monoclinic HfO2 in P21/c, Y on Hf's site next to interstitial Li, charge 0, atom: O with 1 Li at 1.97 Å, 3 Hf at 2.17 to 2.27 Å and 1 Y at 2.38 Å, 2.0 Å from the defect; DFT-r2SCAN; ground-state Bader charge of O: -1.40 e; change in O Bader charge relative to the perfect crystal: -0.05 e
monoclinic ZrO2 in P21/c, C on O's site next to La on Zr's site, charge -1, on the O site with 4 Zr at 2.15 to 2.27 Å; DFT-r2SCAN; net atomic charge from Bader analysis for one O atom 3.1 Å from the center of the defect: -1.30 e; net atomic charge from Bader analysis for one O atom 3.2 Å from the center of the defect: -1.29 e; mean Bader charge on 2 O atoms at 3.3 Å from the defect centre: -1.33 e; net atomic charge from Bader analysis for one O atom 3.5 Å from the center of the defect: -1.34 e; net atomic charge from Bader analysis for one O atom 3.6 Å from the center of the defect: -1.29 e
bare hexagonal La2O3(0001), O atom (bonded to H and C, and to 2 La of the surface) of intact adsorbed HCOOH, coverage 0.83 per nm²; r2SCAN on r2SCAN+rVV10 geometries (remark: at best metastable, as a reacted form is lower; a bond of the surface opens); Bader charge on O in the ground state: -1.19 e
F-terminated amorphous SiO2 (4.1 F nm⁻²), O atom (bonded to O and Si of the surface) of adsorbed atomic O, coverage 0.69 per nm²; r2SCAN on r2SCAN+rVV10 geometries (remark: one small patch, and a learned potential made the glass; the surface is metastable, as it has a lower form; a bond of the surface opens; less sure, as electrons probably drifted into a level that the hole pulls down); Bader charge on core-ionised O, counting the hole's positive charge: -0.44 e; Bader electron gain ΔN of the adsorbate in response to core ionization (overestimates the transferred charge): 0.63
β-Ga2O3 in C2/m, Cl incorporated on the O sublattice complexed with Be incorporated on the Ga sublattice (Cl_O–Be_Ga), charge +2, on the O site with 3 Ga at 1.84 to 1.94 Å and the Ga site with 4 O at 1.84 to 1.87 Å; DFT-r2SCAN (remark: the ground state's spin is unsure); net atomic charge from Bader analysis for one O atom 1.9 Å from the center of the defect: -1.43 e; net atomic charge from Bader analysis for one O atom 2.0 Å from the center of the defect: -1.42 e; net atomic charge from Bader analysis for one O atom 2.1 Å from the center of the defect: -1.41 e; net atomic charge from Bader analysis for one O atom 2.3 Å from the center of the defect: -0.86 e; net atomic charge from Bader analysis for one Ga atom 2.8 Å from the center of the defect: 1.92 e; net atomic charge from Bader analysis for one Ga atom 3.0 Å from the center of the defect: 1.99 e
hydroxylated wurtzite ZnO(0001) (5.6 bridging OH/nm²), surface O atom (bonded to H and 2 Zn; accepting an H bond from O; 0.2 Å above the adsorbate-free surface's top heavy atom; one of 2 alike) beside reacted GaEt3 (split into C4H10Ga (on O) and C2H5 (on Zn)), coverage 0.92 per nm²; r2SCAN on r2SCAN+rVV10 geometries (remark: the slab has an unscreened polarization field; other products may be lower); Bader charge on O in the ground state: -1.27 e; Bader charge on core-ionised O, counting the hole's positive charge: -0.81 e
hydroxylated α-Al2O3(0001), with 5.1 terminal OH and 5.1 bridging OH per nm², surface O atom (bonded to 2 H; accepting an H bond from O, donating an H bond to F, donating an H bond to O; 0.2 Å above the adsorbate-free surface's top heavy atom) beside reacted HF (split into F (on Al) and H2O (with OH from the slab, with no bond to the surface)), coverage 0.73 per nm²; r2SCAN on r2SCAN+rVV10 geometries (remark: other products may be lower); Bader charge on O in the ground state: -1.31 e; Bader charge on core-ionised O, counting the hole's positive charge: -0.86 e